Within r2SCAN+rVV10, CoCp(CO)2 adsorbed on Si(110), with one H on each top Si atom (molecular adsorption, coverage 0.80 nm⁻²) is found to have a shortest nonbonded O···H distance between adsorbate O and surface H of 2.71 Å, a largest Co-C bond length change upon adsorption of -0.037 Å and a largest change in C-C bond length on adsorption of -0.024 Å.